Simulation summary

According to DFT-r2SCAN, NaB2H7 in Pnn2 has a formation energy per atom of -0.2 eV/atom.

At the DFT-HSE06 level, Th2P2Te in P-3m1 shows a computed smallest direct gap of 1.36 eV.